formula  symmetry  functional  result
YZrSb  I4/mmm  r²SCAN+rVV10  Sb 5p orbital occupancy per atom 3.7; occupied Sb 5p band centre relative to E$_{F}$ -3.31 eV
ScHfRhZn  P4mm, #99  r2SCAN  Sc 3d orbital occupancy per atom 1.9; occupied Sc 3d band centre relative to E$_{F}$ -2.04 eV; Hf 5d orbital occupancy per atom 3.2; occupied Hf 5d band centre relative to E$_{F}$ -2.51 eV; Rh 4d orbital occupancy per atom 8.3; occupied Rh 4d band centre relative to E$_{F}$ -3.11 eV
Sr6Fe5O15  P1  r²SCAN+U  Fe 3d orbital occupancy per atom 5.7; Fe 3d-band center vs. VBM (occupied states) -5.75 eV; O 2p orbital occupancy per atom 5.1; O 2p-band center vs. VBM (occupied states) -2.61 eV
Rb$_{2}$Li$_{3}$GaS$_{4}$  Ibam, #72  r2SCAN  Rb 4p orbital occupancy per atom 6.0; Rb 4p-band center vs. VBM (occupied states) -10.17 eV; Ga 4s orbital occupancy per atom 0.9; Ga 4s-band center vs. VBM (occupied states) -6.89 eV; Ga 4p orbital occupancy per atom 1.8; S 3p orbital occupancy per atom 5.1
ordered BaZn$_{2}$Sn$_{1.5}$Ge$_{0.5}$  P-4m2, #115  r2SCAN  Sn 5p orbital occupancy per atom 3.8; occupied Sn 5p band centre relative to E$_{F}$ -2.41 eV; Ge 4s orbital occupancy per atom 1.8; occupied Ge 4s band centre relative to E$_{F}$ -8.04 eV; Ge 4p orbital occupancy per atom 3.4; occupied Ge 4p band centre relative to E$_{F}$ -2.58 eV
HfPd$_{6}$Ga  P4/mmm, #123  r2SCAN  Hf 5d orbital occupancy per atom 2.7; occupied Hf 5d band centre relative to E$_{F}$ -3.20 eV; Pd 4d orbital occupancy per atom 9.3; occupied Pd 4d band centre relative to E$_{F}$ -2.90 eV; Ga 4s orbital occupancy per atom 1.3; occupied Ga 4s band centre relative to E$_{F}$ -6.35 eV
Pt$_{9}$In$_{2}$Bi  P4/mmm, #123  r2SCAN  Bi 6s orbital occupancy per atom 1.8; occupied Bi 6s band centre relative to E$_{F}$ -11.41 eV; Bi 6p orbital occupancy per atom 2.8; occupied Bi 6p band centre relative to E$_{F}$ -5.57 eV
CsMgAsS$_{3}$  P2$_{1}$/m, #11  r²SCAN+rVV10  Cs 5p orbital occupancy per atom 6.0; Cs 5p-band center vs. VBM (occupied states) -7.88 eV; As 4s orbital occupancy per atom 1.9; As 4s-band center vs. VBM (occupied states) -9.58 eV; As 4p orbital occupancy per atom 2.6; S 3p orbital occupancy per atom 4.9
C$_{24}$H$_{28}$N$_{2}$  P-1, #2  r²SCAN+rVV10  C 2p orbital occupancy per atom 2.9; C 2p-band center vs. VBM (occupied states) -5.58 eV; H 1s orbital occupancy per atom 0.7; H 1s-band center vs. VBM (occupied states) -6.00 eV; N 2p orbital occupancy per atom 3.5; N 2p-band center vs. VBM (occupied states) -4.53 eV
Au$_{5}$In$_{2}$Ge$_{2}$  C2/m, #12  r2SCAN  Au 5d orbital occupancy per atom 9.6; occupied Au 5d band centre relative to E$_{F}$ -5.01 eV; In 5s orbital occupancy per atom 1.3; occupied In 5s band centre relative to E$_{F}$ -5.71 eV; In 5p orbital occupancy per atom 2.1; occupied In 5p band centre relative to E$_{F}$ -4.09 eV
Y$_{6}$Si$_{2}$SbSe$_{3}$  C2/m, #12  r²SCAN+rVV10  Y 4d orbital occupancy per atom 2.0; occupied Y 4d band centre relative to E$_{F}$ -3.03 eV; Si 3p orbital occupancy per atom 3.3; occupied Si 3p band centre relative to E$_{F}$ -1.72 eV; Sb 5s orbital occupancy per atom 1.5; occupied Sb 5s band centre relative to E$_{F}$ -9.73 eV
CsTcHCl$_{6}$  Cm, #8  r²SCAN+rVV10  Cl 3p orbital occupancy per atom 5.4; Cl 3p-band center vs. VBM (occupied states) -2.29 eV
C$_{6}$H$_{20}$N$_{2}$O$_{8}$P$_{2}$  P2$_{1}$/c, #14  r²SCAN+rVV10  O 2p orbital occupancy per atom 5.0; O 2p-band center vs. VBM (occupied states) -2.69 eV; N 2p orbital occupancy per atom 3.9; N 2p-band center vs. VBM (occupied states) -6.31 eV
Hf$_{2}$RhAl$_{3}$  R-3m, #166  r2SCAN  Hf 5d orbital occupancy per atom 3.0; occupied Hf 5d band centre relative to E$_{F}$ -1.92 eV; Rh 4d orbital occupancy per atom 8.4; occupied Rh 4d band centre relative to E$_{F}$ -3.03 eV; Al 3p orbital occupancy per atom 2.3; occupied Al 3p band centre relative to E$_{F}$ -3.49 eV
Ca$_{2}$NbVO$_{6}$  P2$_{1}$/c, #14  r²SCAN+U  Nb 4d orbital occupancy per atom 2.6; Nb 4d-band center vs. VBM (occupied states) -5.47 eV; V 3d orbital occupancy per atom 3.1; V 3d-band center vs. VBM (occupied states) -2.43 eV; O 2p orbital occupancy per atom 5.1; O 2p-band center vs. VBM (occupied states) -3.98 eV
PdPt9Zn2  P4/mmm  r2SCAN  Pd 4d orbital occupancy per atom 9.2; occupied Pd 4d band centre relative to E$_{F}$ -2.89 eV; Pt 5d orbital occupancy per atom 9.0; occupied Pt 5d band centre relative to E$_{F}$ -3.38 eV; Zn 3d orbital occupancy per atom 10; occupied Zn 3d band centre relative to E$_{F}$ -7.23 eV